Task: estimate the r2SCAN result for KFeIO₆ in P312.
Answer: NN I–O separation 1.89 Å, NN Fe–O separation 1.91 Å and NN K–O separation 2.74 Å

Task: estimate the r2SCAN result for LaAgSi in Immm.
Answer: shortest Si–Si distance 2.39 Å, NN Ag–Si separation 2.56 Å and NN La–Ag separation 3.27 Å

Q: What does r2SCAN give for Zr₂Pd₃Ag in P4mm?
A: The NN Zr–Pd separation is 2.77 Å, the shortest Pd–Pd distance is 2.84 Å and the NN Pd–Ag separation is 2.85 Å.

Q: What does r2SCAN+U+rVV10 give for LiMn₂I₆ in P3̄1m?
A: The NN Mn–I separation is 2.87 Å and the NN Li–I separation is 2.93 Å.

Task: estimate the r2SCAN result for Ag4ZnIn2 in C2/m.
Answer: NN Ag–Zn separation 2.65 Å, shortest Ag–Ag distance 2.80 Å and NN Ag–In separation 2.92 Å

Q: What does r2SCAN give for Li2IrAgH6 in P-3m1?
A: The NN Ir–H separation is 1.67 Å, the NN Li–H separation is 2.04 Å and the NN Ag–H separation is 2.22 Å.

Q: What does r2SCAN give for ordered Mg₀.₅Zn₁.₅Cu in P6₃/mmc?
A: The NN Cu–Zn separation is 2.46 Å and the NN Mg–Zn separation is 2.69 Å.

Task: estimate the r2SCAN+U+rVV10 result for Na₂WCl₆ in P2₁/c.
Answer: NN W–Cl separation 2.38 Å and NN Na–Cl separation 2.78 Å

Task: estimate the r2SCAN+rVV10 result for CsFeNpS₃ in Cmcm.
Answer: NN Fe–S separation 2.30 Å, NN Np–S separation 2.75 Å and NN Cs–S separation 3.49 Å

Task: estimate the r2SCAN+U result for Fe4Nb2O9 in Cc.
Answer: NN Nb–O separation 1.88 Å and NN Fe–O separation 1.99 Å

Q: What does r2SCAN+U+rVV10 give for C₁₄H₂₆MnO₂₀S₂ in P1̄?
A: The NN H–O separation is 0.97 Å, the NN H–C separation is 1.08 Å, the NN C–O separation is 1.24 Å, the shortest C–C distance is 1.38 Å, the NN O–S separation is 1.46 Å and the NN Mn–O separation is 2.15 Å.

Q: What does r2SCAN give for ScTa₄S₈ in P6₃/mmc?
A: The NN Ta–S separation is 2.45 Å and the NN Sc–S separation is 2.57 Å.